{"formula": "gas-phase reaction Rh(acac)3 → Rh(acac)2 + acac", "case": "acac: acetylacetonate", "xc": "a collision-limit estimate on ωB97M(2)//PBE0-D3(BJ) with Lindemann falloff", "remark": "not checked against measurements", "decadic logarithm of the maximum rate coefficient in s⁻¹ at 300 °C in 100 Pa of N2": -5.9}
{"formula": "single-atom H adsorbate on free-standing puckered SnSe monolayer", "xc": "DFT-HSE06", "remark": "not checked against measurements", "binding energy of the free neutral atom to the sheet (positive if bound) [eV]": 0.97}
{"formula": "wurtzite ZnO", "case": "Cu on the Zn site, charge 0, spin 1/2, about Cs symmetry, nucleus: Zn with 4 O at 1.96 to 1.99 Å, 3.17 Å from the atom with the most spin, mean of 2 alike", "xc": "DFT-HSE06", "remark": "its structure isn't quite that of the measured centre; the isotropic part lacks core polarization", "zinc-67 hyperfine interaction along the principal axis of weakest coupling [MHz]": -1.19, "⁶⁷Zn principal hyperfine coupling constant (intermediate in magnitude) [MHz]": -1.36, "largest-magnitude principal value of the ⁶⁷Zn hyperfine tensor [MHz]": -2.02}
{"formula": "amorphous In-Ga-Zn oxide (In:Ga:Zn = 3:1:2)", "case": "In atom (bonded to 5 O; 3.65 Å from the defect) at interstitial H (charge -1; as a hydroxyl; nearest metals Zn at 2.3 Å, Zn at 2.5 Å, In at 2.6 Å, In at 2.6 Å and In at 2.9 Å)", "xc": "HSE06 on r2SCAN geometries", "remark": "such values missed their lab check, which had only other elements; a learned potential made the glass; it may ionize in a larger cell; metals trap two of the electrons, and in HSE06 such forms are almost never as stable as charge +1", "C_Q(¹¹⁵In) [MHz]": 169}
{"formula": "α-quartz SiO2", "sg": "P3221", "case": "interstitial Pt, in its lowest form at each charge", "xc": "DFT-r2SCAN", "remark": "not checked against measurements", "ΔV_rel (q = +2, EF = EV) [Å^3]": 13.0, "V_rel (q = +2, EF = CBM) [Å^3]": 42.8, "slope of defect formation energy vs. (001) biaxial tensile strain, charge state +2, Fermi level at VBM [meV/%]": -71, "strain derivative of the defect formation energy for uniaxial stress along [100] (tensile strain positive), charge state +2, EF at the VBM, minimum over defect orientations [meV/%]": -65, "max ∂E_form/∂ε for [100] uniaxial stress, tension positive, maximum taken over orientations, charge state q = +2, εF = VBM [meV/%]": -8}
{"formula": "a free-standing (110) film of 8 cation layers cut from monoclinic (P21/c) ZrO2", "case": "in-plane lattice relaxed, with areas as cut, bare", "xc": "one-shot HSE06 on r2SCAN+rVV10 orbitals and geometries", "remark": "not checked against measurements; the k-mesh can miss a band edge", "average ionization potential of the two surfaces [eV]": 6.94, "Eea averaged over the two sides [eV]": 1.51, "calculated band gap (counting any surface states) [eV]": 5.4}
{"formula": "the gas-phase dissociative ionization e⁻ + RhClBr2 → RhClBr⁺ + Br + 2 e⁻", "xc": "CCSD(T)//ωB97X-D3(BJ)", "remark": "not checked against measurements; a ground state's spin is unsure", "0 K thermochemical threshold energy [eV]": 11.55}
{"formula": "gas-phase dissociative ionization e⁻ + Nb(NtBu)(NEt2)2 → Nb(NEt2)2⁺ (rearranged) + NtBu + 2 e⁻", "xc": "r2SCAN-D4//ωB97X-D3(BJ)", "remark": "not checked against measurements", "0 K thermochemical threshold energy [eV]": 10.61}
{"formula": "fluorinated α-Al2O3 (0001) surface with an F coverage of 15.3 nm⁻²", "case": "reaction Al* + F* + HI(g) → AlI* + HF(g) at a top Al atom (originally bonded to 3 O and 3 F), 1.37 nm² supercell", "xc": "RPBE//r2SCAN+rVV10", "remark": "not checked against measurements", "energy change on ligand uptake [eV]": 2.09}
{"formula": "Mo", "sg": "Im-3m, cubic", "case": "silicon impurity atom on the (110) facet, surface: vicinal (5 4 -1), unreconstructed, step direction: [1-11], terrace width: 11.5 Å, line density: 1 Si per 8.1 Å of step, site: terrace center, top layer, substituting Mo", "xc": "DFT-PBEsol", "remark": "converged only to about 0.04 eV", "WF shift vs. the pristine surface [eV]": -0.03}
{"formula": "Si dangling bond (backed by two Si and one O) with added F near the interface of La-doped HfO2/SiO2 on Si(001)", "case": "0.4 Å into the silicon from its lower (001) interface with SiO2 (interface 4)", "xc": "HISS", "remark": "one site in one model; the site was built around H, so may be tight; a lower structure may be missing; not checked against measurements", "F binding energy at fixed charge state q = 0 (free-atom reference, positive = bound) [eV]": 6.32, "binding energy relative to an isolated F atom with the Fermi level at the Si valence band maximum (positive = bound) [eV]": 5.94, "BE relative to gas-phase atomic F (EF = (EC + EV)/2 of Si, positive = favorable binding) [eV]": 6.32, "dissociation energy to release a free F atom with the Fermi level at the CBM of Si (positive if bound) [eV]": 6.32}
{"formula": "otherwise clean Si(001)-2×1, with its top two layers of Ge", "case": "reaction H* + H* → H2(g) (recombinative desorption) at the two atoms of one dimer (Ge-H and Ge-H), 2.36 nm² supercell", "xc": "HSE06-D3(BJ)//r2SCAN+rVV10", "remark": "not checked against measurements; other bonds change too; the surface rearranged as it relaxed", "E_rxn to fully separated products [eV]": 1.18, "reaction energy to the adsorbed products, before desorption [eV]": 1.06, "energy of desorption of the gaseous product [eV]": 0.11}
{"formula": "wurtzite AlN with 25% La on the cation sublattice, the La atoms occupying only every other basal plane", "case": "no external stress, supercell composition Al36La12N48, one polar domain", "xc": "DFT (LDA)", "remark": "not checked against measurements", "elastic stiffness C11 [GPa]": 229, "elastic stiffness C12 [GPa]": 115, "elastic stiffness C13 [GPa]": 96, "elastic stiffness C33 [GPa]": 271, "elastic stiffness C44 [GPa]": 30}
{"formula": "aqueous oxidation of the Si-Sb bond of SiH2(OH)-SbH2 (a cluster model of antimony-doped silicon) by H2O2", "case": "stepwise oxidation mechanism, 3 additional explicit waters, etchant concentration 1 mol/L", "xc": "LC-ωPBE-D3(BJ)/SMD//B3LYP-D4", "remark": "this method missed its lab check", "ΔG(separated reactants → reactant complex) at 25 °C [kJ/mol]": 24.7, "free energy of intermediate 1 (adduct) at 25 °C with respect to the separated reactants [kJ/mol]": 77.4, "ΔG of TS2 vs. separated reactants (Si–Sb cleavage, 25 °C) [kJ/mol]": 86.6, "G_rel of intermediate 2 after bond scission and attachment of a new group to the center (25 °C, reference: separated reactants) [kJ/mol]": 75.1, "Gibbs energy of the third transition state relative to the separated reactants (Sb-O forms, O-O breaks and H transfer, 25 °C) [kJ/mol]": 107.4, "Gibbs free energy change from the separated reactants to the product complex at 25 °C [kJ/mol]": -401.8}
{"formula": "YPd", "sg": "Cmcm, orthorhombic", "case": "after r2SCAN structural relaxation, unit cell with a < c < b", "xc": "HSE06 + Boltzmann transport with a constant relaxation time", "remark": "the same calculation in r2SCAN missed its lab check on Hall coefficients for a constant mean free path; the mean Hall coefficient's sign depends on the scattering that is assumed; so anisotropic that a polycrystal's value can lie far from the mean", "ordinary RH at 295 K (H ∥ a, low-field limit, negative if electron-like) [×10⁻¹⁰ m³/C]": -0.580, "normal Hall coefficient at 295 K (low field along b, negative for n-type conduction) [×10⁻¹⁰ m³/C]": 0.336, "low-field ordinary Hall coeff. (295 K, B ∥ c, n-type negative) [×10⁻¹⁰ m³/C]": -0.424, "295 K ordinary Hall coeff. (low field, avg. over directions, − for electrons, + for holes) [×10⁻¹⁰ m³/C]": -0.223}
{"formula": "the reaction CH2NH2* → CH2NH* + H* on Si-terminated Mo3Si(110)", "xc": "RPBE//rev-vdW-DF2", "ETS − EIS, with the adsorbed reactant as initial state [eV]": 1.39}
{"formula": "IrAl", "sg": "Pm-3m, cubic", "case": "(111) facet, outer planes as cut: Ir/Al/Ir/Al at depths of 0.0/0.9/1.7/2.6 Å", "xc": "r2SCAN+rVV10//rev-vdW-DF2", "remark": "not checked against measurements", "work function Φ [eV]": 4.9}
{"formula": "reaction BFCl(g) → BCl(g) + F(g)", "xc": "B2GP-PLYP-D3(BJ)//ωB97X-D3(BJ)", "remark": "not checked against measurements", "dissociation energy at 0 K [eV]": 5.47}
{"formula": "the reaction H2O* + I* → HI* + OH* on Si-terminated MnP-type RhSi(011) (axes b < a < c)", "xc": "harmonic transition-state theory on RPBE//rev-vdW-DF2", "remark": "a lower minimum lies just before the saddle; the saddle is mainly another motion than the bond's breaking", "log10 of the forward rate constant in s⁻¹ at 200 °C, per site at unit coverages": 10.5, "log10 of the forward rate constant in s⁻¹ at 300 °C, per site at unit coverages": 10.7, "log10 of the forward rate constant in s⁻¹ at 400 °C, per site at unit coverages": 11.0}
{"formula": "GaP", "sg": "F-43m, cubic", "case": "arsenic replacing phosphorus at the gallium core of the Lomer edge dislocation, Burgers vector 1/2⟨110⟩, line along ⟨110⟩, glide plane (001), core structure: 5/7 ring, one defect per 15.4 Å of line", "xc": "HSE06 on r2SCAN geometries", "remark": "the same calculation in r2SCAN missed its lab check in Si; the crystal between the cell's cores is strongly sheared", "Eb to the dislocation (q = 0, Eb > 0 attractive) [eV]": 0.40}
{"formula": "a vacancy of O at the 180° domain wall on (100) in polar orthorhombic (Pca21) Hf0.5Zr0.5O2", "case": "with the tetragonal pattern kept and the polar layers in register, cations ordered in planes that alternate along c, charge +2, defect at (0.25, 0.25, 0.25) of the non-polar parent's cell, 4-fold O site, one defect per 51 Å² of wall", "xc": "r2SCAN on r2SCAN+rVV10 geometries", "remark": "not checked against measurements; the periodic cell distorts the wall's potential step; uncorrected for its images' field, which can attract the wall", "abs(E_domain 1 − E_domain 2) of the defect [eV]": 0.045}
{"formula": "CuAu-I ordered InGaAs2", "sg": "P-4m2", "case": "vacancy of As next to a vacancy of Ga, In and Ga in alternate (001) planes (the real alloy is mostly random), charge -2, atom: In with 3 As at 2.69 to 2.76 Å and 1 In at 3.02 Å, 2.1 Å from the defect", "xc": "DFT-r2SCAN", "remark": "the vacancy's electrons may be shared out unevenly", "ground-state Bader charge of In [e]": 0.52, "In Bader charge variation ΔQ with respect to the perfect lattice [e]": -0.19}
{"formula": "layered hexagonal AlN doped with 4.17 cat% B, held flat", "case": "+3% biaxial strain relative to the wurtzite phase's (0001) plane, one Al46B2N48 SQS cell", "xc": "HSE06 on r2SCAN+rVV10 geometries", "remark": "not checked against measurements", "valence band maximum relative to that of the wurtzite film, aligned at the anions [eV]": 1.07, "conduction band minimum relative to that of the wurtzite film, aligned at the anions [eV]": 0.58}
{"formula": "AlN(10-10), with one F on each top Al and one H on each top N", "case": "surface N atom (bonded to H and 3 Al; 1.6 Å below the surface's top heavy atom; one of 6 alike)", "xc": "HSE06 ΔSCF on r2SCAN+rVV10 geometries", "remark": "its lab check passed, but had no case like this", "N 1s core-electron binding energy (CEBE) relative to vacuum after calibration to a single measured line [eV]": 404.71, "N 1s binding energy shift relative to the substrate peak [eV]": 1.14}
{"formula": "Si(110) surface with each topmost Si atom bonded to one H atom", "case": "etch step (*Si)(*SiH)2SiH + MeOH(g) → (*Si)(*SiH)2Si(OCH3) + H2(g) (MeOH replacing H), cell area 1.25 nm²", "xc": "RPBE//r2SCAN+rVV10", "remark": "r2SCAN+rVV10 missed its lab check on barriers", "activation energy from the adsorbed state [eV]": 1.75, "TS energy relative to isolated reactants [eV]": 1.86, "reverse activation energy relative to the adsorbed products [eV]": 2.18, "effective activation energy Ea,eff (largest rise from any state to any subsequent state, desorption included) [eV]": 1.86}
{"formula": "an isolated pair of neutral Sc and Cu atoms", "case": "lowest electronic state found, spin-unrestricted", "xc": "scalar-relativistic ωB97M-V", "remark": "unlike r2SCAN's", "number of excess majority-spin electrons at a distance of 0.25 Å": 0.00}
{"formula": "single Sc adatom on freestanding single-layer h-BN with an N-centred tetravacancy (central N and its three neighbours removed)", "case": "adatom at its adsorption site, supercell with 68 sheet atoms", "xc": "HSE06+rVV10 on r2SCAN+rVV10 geometries", "top filled electronic level, measured from the vacuum level on the side where the atom sits [eV]": -6.38, "lowest unoccupied eigenvalue aligned to the electrostatic vacuum potential on the atom's side [eV]": -5.64}
{"formula": "amorphous InGaZnO4 (cooled at 3 K/ps)", "case": "O atom (neighbours In at 2.06 Å (which has 6 O), In at 2.09 Å (5 O), In at 2.13 Å (6 O)), defect-free, quenched sample 4, 1 eV broadening, energy scale calibrated to ZnO's measured peak", "xc": "LAK with a full core hole on r2SCAN geometries", "remark": "such values missed their lab check; a learned potential made the glass", "oxygen K-edge photoabsorption onset (defined by σ reaching 0.25 Mb) [eV]": 531.23, "intensity-weighted mean energy of the O K-edge absorption (528–548 eV) [eV]": 538.39, "position of the 1st of 3 absorption peaks at the O K edge [eV]": 533.0, "energy position of oxygen K-edge XANES peak 2 of 3 [eV]": 537.5, "photon energy at the 3rd of 3 O K-edge absorption maxima [eV]": 541.9}
{"formula": "Si2Cl6(ads) → 2 SiCl3(ads) on Mo5Si3(110) with Si termination", "xc": "optB88-vdW//rev-vdW-DF2", "remark": "not checked against measurements", "reaction energy E_rxn, non-interacting separate adsorbates [eV]": -1.69}
{"formula": "Si-Ge bond breaking by H2O in the water-solvated Si(OH)3-GeH3 cluster model of SiGe", "case": "extra explicit H2O: 3, medium: pure water, mechanism: associative", "xc": "ωB97M-V/C-PCM//B3LYP-D4", "remark": "this method missed its lab check", "ΔG(separated reactants → reactant complex) at 25 °C [kJ/mol]": 13.2, "free energy of intermediate 1 (adduct) at 25 °C with respect to the separated reactants [kJ/mol]": 55.0, "ΔG_TS2 (Si-Ge breaking + H transfer, T = 25 °C, relative to the free reactants) [kJ/mol]": 84.5, "G_rel of intermediate 2 after bond scission and attachment of a new group to the center (25 °C, reference: separated reactants) [kJ/mol]": 63.0, "Gibbs free energy change from the separated reactants to the product complex at 25 °C [kJ/mol]": -78.9}
{"formula": "the third intermediate in the aqueous cleavage of the Si-N bond of Si(OSiH3)2(OH)-NHSiH3 (a cluster model of silicon oxynitride) by water", "case": "3 further explicit waters, in pure water, associative path; at this point: adduct", "xc": "B3LYP-D4/C-PCM", "interatomic distance r(Si-N) for the bond to the departing group [Å]": 2.061}
{"formula": "gas-phase dissociation TiEt → Ti + C2H5", "xc": "ωB97M-V//ωB97X-D3(BJ)", "remark": "not checked against measurements; a ground state's spin is unsure", "dissociation energy at 0 K [eV]": 1.81}